DFT results

r²SCAN run on BaYCuO3 (Cmcm) finished: energy above hull = 83 meV/atom, cohesive energy = 5.73 eV/atom, density = 5.49 g/cm³
r²SCAN run on Cm2S3 (Pnma) finished: energy above hull = 0.0 meV/atom, cohesive energy = 5.55 eV/atom, density = 8.54 g/cm³, net moment = 0.00 μB per formula unit, formation energy with spin-orbit coupling = -2.242 eV/atom